Computed values

[RPBE//rev-vdW-DF2] CHCNCH* → CHNC* + CH* on Ir(111): intrinsic activation energy of the surface step, from the adsorbed reactant = 1.23 eV
[RPBE//rev-vdW-DF2] reaction Al(hfac)(CH3)* → Al(hfac)* + CH3* on Rh(211), hfac: hexafluoroacetylacetonate: intrinsic activation energy of the surface step, from the adsorbed reactant = 0.05 eV
[rev-vdW-DF2] conversion of the ring substituent CH(CH3)2 to C(CH3)2 in adsorbed cyclo[C(CH(CH3)2)CHCHC(CH2)CHCH], with release of H* onto Ru(0001) (remark: this method missed its lab check): intrinsic activation energy of the surface step, from the adsorbed reactant = 0.48 eV
[rev-vdW-DF2] the reaction MoO2Cl* → MoOCl* + O* on Mo/Si-terminated tetragonal MoSi2(110) (remark: this method missed its lab check): intrinsic activation energy of the surface step, from the adsorbed reactant = 0.24 eV